Calculations on AlB2-type scandium diboride (space group P6/mmm) with r2SCAN meta-GGA yield a ratio of the DOS at EF to the average DOS on the emptier side of 1.404 and an average density of states on the emptier side of 0.20 per eV per atom.